{"formula": "(1 0 1)-oriented Ti6CBi2 surface", "sg": "I4/mmm, #139", "case": "19.4 Å thick film", "xc": "DFT (PBEsol)", "remark": "doubtful: the average over energy may be far from the value at the Fermi level itself, and can even change the other way", "mean density of states in a window of roughly ±0.2 eV centred on EF [states/eV per atom]": 1.075}
{"formula": "TaRh2Zn", "sg": "I4/mmm, #139", "xc": "OFR2", "mean density of states in a window of roughly ±0.2 eV centred on EF [states/eV per atom]": 0.311, "avg. Fermi velocity vF [10⁵ m/s]": 6.320}
{"formula": "CrMn2Co", "sg": "P4/mmm, #123", "xc": "DFT (PBEsol)", "remark": "doubtful", "mean density of states in a window of roughly ±0.2 eV centred on EF [states/eV per atom]": 0.471, "avg. Fermi velocity vF [10⁵ m/s]": 2.444, "electron spin polarization in an energy window around EF [%]": 41.40, "arithmetic mean of the Voigt and Reuss shear moduli [GPa]": 109.9, "polycrystalline Young's modulus (Hill) [GPa]": 277.6, "C11 [GPa]": 315.4}
{"formula": "Pt8Al", "sg": "I4/mmm", "case": "(100) surface, 12.4 Å film", "xc": "DFT (PBEsol)", "mean density of states in a window of roughly ±0.2 eV centred on EF [states/eV per atom]": 1.137}
{"formula": "(1 1 0)-oriented In2SbSe surface", "sg": "P4/mmm, #123", "case": "14.8 Å thick film", "xc": "DFT (PBEsol)", "mean density of states in a window of roughly ±0.2 eV centred on EF [states/eV per atom]": 0.279}
{"formula": "(1 1 0)-oriented ScAgZn2 surface", "sg": "Fm-3m, #225", "case": "13.5 Å thick film", "xc": "DFT (PBEsol)", "mean density of states in a window of roughly ±0.2 eV centred on EF [states/eV per atom]": 0.413}
{"formula": "TaNbN2", "sg": "P-62m", "case": "(10-10) surface, 10.3 Å film", "xc": "DFT (r2SCAN)", "mean density of states in a window of roughly ±0.2 eV centred on EF [states/eV per atom]": 0.414}
{"formula": "CrRh2", "sg": "I4/mmm", "case": "(001) surface, 11.0 Å film", "xc": "DFT (r2SCAN)", "mean density of states in a window of roughly ±0.2 eV centred on EF [states/eV per atom]": 1.113}
{"formula": "Sr4Ag", "sg": "Fdd2, #43", "xc": "hybrid DFT (HSE06)", "mean density of states in a window of roughly ±0.2 eV centred on EF [states/eV per atom]": 0.733}
{"formula": "(1 0 0)-oriented YFe2GeP surface", "sg": "I4mm, #107", "case": "5.8 Å thick film", "xc": "DFT (r2SCAN)", "mean density of states in a window of roughly ±0.2 eV centred on EF [states/eV per atom]": 0.465, "electron spin polarization in an energy window around EF [%]": -5.48, "largest atomic spin magnetic moment [μB]": 2.643}
{"formula": "LaCuIn", "sg": "P-62m", "xc": "BEEF-vdW", "mean density of states in a window of roughly ±0.2 eV centred on EF [states/eV per atom]": 0.667}
{"formula": "Sc3BiTe2", "sg": "Immm, #71", "xc": "vdW-DF3-opt2", "mean density of states in a window of roughly ±0.2 eV centred on EF [states/eV per atom]": 0.638}
{"formula": "(1 1 0)-oriented V3P surface", "sg": "I-4, #82", "case": "13.1 Å thick film", "xc": "DFT (r2SCAN)", "mean density of states in a window of roughly ±0.2 eV centred on EF [states/eV per atom]": 0.836}
{"formula": "L12-ordered Fe3Pt", "expt.": "ordered moment 2.7 μB (Cu3Au type, for Fe, 4.2 K, atomically ordered)", "xc": "N12", "mean density of states in a window of roughly ±0.2 eV centred on EF [states/eV per atom]": 1.155, "avg. Fermi velocity vF [10⁵ m/s]": 2.790, "electron spin polarization in an energy window around EF [%]": -64.72, "largest atomic spin magnetic moment [μB]": 2.641}
{"formula": "ZrCl", "sg": "P-3m1", "case": "sheet, 2 layers", "xc": "HSE06+D3(BJ)", "mean density of states in a window of roughly ±0.2 eV centred on EF [states/eV per atom]": 0.486}
{"formula": "(1 0 0)-oriented Y2RuF2 surface", "sg": "I4/mmm, #139", "case": "12.2 Å thick film", "xc": "vdW-DF2", "remark": "doubtful", "mean density of states in a window of roughly ±0.2 eV centred on EF [states/eV per atom]": 0.214}